Calculations on AgMgGe2O6 (space group C2/c) with HSE06 yield a computed band-gap energy of 1.96 eV.